Simulation summary

At the DFT-r2SCAN level, LiCaGaF6 (space group P-31c) shows a volume of 12.1 Å³ per atom.
According to r2SCAN+U, strontium nickel oxide (Sr6Ni5O15) (space group No. 155) has a volume of 12.4 Å³ per atom.
According to r2SCAN+rVV10, barium yttrium gold selenide (BaYAuSe3) (space group No. 63) has a volume of 26.4 Å³ per atom.
At the DFT-r2SCAN level, CeNiC2 (space group Amm2) shows a volume of 13.2 Å³ per atom.